orthorhombic Ca-Ir-In-Sn compound CaIrInSn (Cmc21, orthorhombic), at 2 GPa by PET-MAD-S 1.6 (machine-learned potential) -> Voigt–Reuss–Hill shear modulus 30.93 GPa, modulus of elasticity (Hill average) 82.41 GPa, ν_VRH 0.332, polycrystalline longitudinal sound velocity 3.723 km s⁻¹, transverse wave speed c_T in a polycrystalline solid 1.866 km s⁻¹, θ_D from elastic constants 223.2 K
layered hexagonal MgMoN2, +3% biaxial strain in the (0001) plane, other dimensions held by DFT-PBEsol -> elastic strain energy 36.22 meV atom⁻¹, mean biaxial stress (tension positive) 19.16 GPa
hexagonal zirconium cobalt germanide (ZrCo6Ge6) (P6/mmm, hexagonal) by DFT (r2SCAN) -> average DOS within approximately ±0.4 eV of the Fermi level 0.590 states/eV per atom
cubic Au-In compound Au9In4 (P-43m, cubic), -1.5% biaxial strain in the (001) plane by DFT (r2SCAN) -> average DOS within approximately ±0.4 eV of the Fermi level 0.215 states/eV per atom, elastic strain energy 3.663 meV atom⁻¹, mean biaxial stress (tension positive) -1.882 GPa
trigonal AlInO6Si2 (P312, trigonal) by HSE06+D3 -> calculated density 3.744 g/cc, mean nearest-neighbor separation 1.761 angstrom, length of lattice vector a 5.026 angstrom, lattice parameter c 5.961 angstrom, mean distance between the O site and its first-shell neighbors 1.677 angstrom
2H-AlP by GW (G0W0@PBEsol) -> computed minimum direct band gap 3.302 eV [experiment: AlP (phase not stated): smallest direct gap 3.62 eV (77 K)]
trigonal barium zinc oxide (Ba2ZnO3) (P-3m1, trigonal) by DFT (LDA) -> harmonic average of the effective mass of holes over crystal directions 0.927 m0
Hf4FeZn (P4/mmm) by hybrid DFT (HSE06) -> atomic volume 18.8 Å^3/atom
24R-CSi by hybrid DFT (HSE06) -> computed minimum direct band gap 3.838 eV [experiment: CSi (3C, F-43m): smallest direct gap 6.0 eV (298 K)]
monoclinic barium calcium copper oxide (BaCaCu4O6) (P21/m, monoclinic) by BEEF-vdW -> computed minimum direct band gap 0.252 eV
monoclinic Nb-Mo-W compound NbMoW5 (Cm, monoclinic), +3% biaxial strain in the (001) plane by DFT (r2SCAN) -> atomic volume 16.7 Å^3/atom
Cu2In2S3Te (C2) by hybrid DFT (HSE06) -> atomic volume 23.6 Å^3/atom